Calculated properties

* In-doped wurtzite AlN with In on 8.33% of cation sites, (0001) film, equibiaxial strain +2%, one SQS realization, cell contents Al44In4N48: DFT-PBEsol (remark: the same calculation in r2SCAN+rVV10 missed its lab check) electromechanical coupling kt² 11.6 %
* a-SiO2 with a surface OH coverage of 4.1 per nm², H2 adsorbed on a full inhibitor layer of ethanol (bound by EtOH + OH* → C2H5O* + H2O; 3.4 per nm²), simulation cell cross-section 1.45 nm²: transition-state theory on rev-vdW-DF2//r²SCAN+rVV10 (remark: r2SCAN+rVV10 missed its lab check on layers' densities and losses; one patch of a glass that a learned potential made; the slab has a lower form) Arrhenius activation energy of molecular desorption (250 °C) 0.03 eV, log10 of the rate constant of molecular desorption in s⁻¹ (150 °C) 11.9, log10 of the rate constant of molecular desorption in s⁻¹ (250 °C) 12.0, log10 of the rate constant of molecular desorption in s⁻¹ (350 °C) 12.0, log10 of the rate constant of molecular desorption in s⁻¹ (450 °C) 12.0
* fifth intermediate in the aqueous cleavage of the Si-N bond of Si(NH2)3-NH2 (a cluster model of silicon nitride) by water (helped by acetic acid), 3 further explicit waters, etchant at 1 mol/L, associative path; at this point: adduct: B3LYP-D4/C-PCM Si-N distance (bond to the leaving group) 1.944 Å, Si-O distance (new bond) 1.671 Å, angle between the new bond and the bond to the leaving group 92 degrees
* wurtzite-type ZnO with lithium substituted on 16.7% and aluminum on 16.7% of the cation sites, unstressed single-domain crystal, disorder represented by a single Zn32Li8Al8O48 quasirandom cell: r²SCAN+rVV10 clamped-ion piezoelectric constant e33 -0.49 C/m², internal-strain part of the piezoelectric constant e33 1.81 C/m², clamped-ion elastic constant C33 319 GPa
* fourth transition state in the aqueous cleavage of the Si-O bond of SiF3-OPO(OH)2 (a cluster model of phosphosilicate glass) by HF, 3 further explicit waters, etchant at 1 mol/L, associative path; at this point: Si-O breaks and H transfer: B3LYP-D4/C-PCM Si-O distance (bond to the leaving group) 2.947 Å, magnitude of the imaginary frequency 67 cm-1
* Si (silicon), Ta substitutional, N↑ − N↓ equivalent to 0 μB at q = +1 and 1 μB at q = 0: DD-r²SCAN (remark: such values missed their lab check) vertical emission energy if radiative (electron capture at charge +1) 0.33 eV, vertical photoionization energy (electron release from charge 0) 0.95 eV, vertical emission energy if radiative (hole capture at charge 0) 0.20 eV, vertical photoionization energy (hole release from charge +1) 0.82 eV
* a-InGaZnO4 (low density, 5.53 g/cc), O atom (bonded to 2 In and 1 Ga; 3.48 Å from the defect) at interstitial H (charge -1; as a hydroxyl; nearest metals Zn at 2.3 Å, Zn at 2.4 Å, Ga at 3.0 Å, In at 3.0 Å and Zn at 3.0 Å): DFT-r2SCAN (remark: such values missed their lab check; a learned potential made the glass; metals trap two of the electrons, and in HSE06 such forms are almost never as stable as charge +1; includes a lasting rearrangement of the glass) quadrupole coupling C_Q of ¹⁷O 5.25 MHz, field-gradient asymmetry η 0.36
* ZrO2 glass, one He atom, closest guest–host pair He···O at 2.03 Å, in one cell's bottleneck, bounded by a ring of 4 Zr plus 4 O and centred 1.55 Å from the nearest atom of the glass without the guest: r²SCAN+rVV10 (remark: a learned potential made the glass; bonds of the glass change) length of the hop over the barrier 4.6 Å, largest net move of an atom of the glass in the hop over the barrier 0.2 Å, barrier of that single hop from its shallower side (at coarser settings) 1.03 eV, barrier of that single hop from its deeper side (at coarser settings) 1.17 eV
* transition state in the aqueous oxidation of the Ge-H bond of GeH(GeH3)2-H (a cluster model of germanium) by H2O2, no further explicit waters, etchant at 1 mol/L, one-step oxidation; at this point: Ge-O forms, H-O forms, Ge-H breaks, O-O breaks and H transfer: ωB97M-V/SMD//B3LYP-D4 (remark: a closed shell was kept, though an open one is lower; probably too high, as this functional overestimates saddles with a long O-O bond) Ge-H Wiberg bond order (bond to the leaving group) 0.59, intrinsic atomic orbital charge on the central Ge 0.19 e, intrinsic atomic orbital charge on the leaving H 0.06 e, Ge-O Wiberg bond order (forming bond) 0.12
* F-doped silicon oxide (SiOF) with 7 at.% F (amorphous Si36F8O68 model), reaction Si-F + HF → Si-F + HF of one molecule with one Si-F bond, for one representative 1.58 Å bond, attacked Si with Si–F 1.58 Å and Si–O 1.60, 1.60 and 1.61 Å, leaving F bonded to 1 Si: rev-vdW-DF2 on r²SCAN+rVV10 geometries (remark: the same calculation in r2SCAN+rVV10 missed its lab check on reaction energies; the glass is a bond-switching model; an exchange, so it measures only a rearrangement of the glass) reaction energy (from the free gas and the empty glass, with the by-product removed to the gas, negative if favourable) 0.00 eV
* monoclinic hafnium dioxide, F_{i} diffusion, path: the lowest for long-range travel within one plane, charge -1: DFT-r2SCAN (remark: not checked against measurements) lowest principal value of the saddle's elastic dipole less the ground state's orientation average (positive if it expands the crystal) 5.2 eV, middle principal value of the saddle's elastic dipole less the ground state's orientation average (positive if it expands the crystal) 15.4 eV, highest principal value of the saddle's elastic dipole less the ground state's orientation average (positive if it expands the crystal) 20.5 eV
* nitrogen–manganese neutral-atom pair in isolation, lowest electronic state found, relative to the separated-atom limit: scalar-relativistic LDA (remark: not checked against measurements) interaction energy (0.9 Å apart) 27.05 eV, interaction energy (1 Å apart) 12.70 eV, interaction energy (1.1 Å apart) 4.353 eV, interaction energy (1.2 Å apart) -0.485 eV, interaction energy (1.3 Å apart) -3.081 eV, interaction energy (1.4 Å apart) -4.225 eV